Computed values

Q: What does r²SCAN give for orthorhombic PdNi$_{5}$ (space group Pmmn)?
A: The magnetisation is 0.72 T and the spin polarisation at Fermi level is -79 %.

Q: What does r²SCAN give for cubic Cu$_{4}$Li$_{3}$F$_{12}$ (space group Im$\bar{3}$)?
A: The magnetisation is 0.29 T and the spin polarisation at Fermi level is -100 %.

Q: What does r²SCAN give for orthorhombic Ag$_{2}$PdLa$_{6}$ (space group Amm2)?
A: The magnetisation is 0.063 T and the spin polarisation at Fermi level is -23 %.

Q: What does r²SCAN+rVV10 give for ZrVTe4 (space group P2/m)?
A: The magnetisation is 0.10 T and the spin polarisation at Fermi level is 45 %.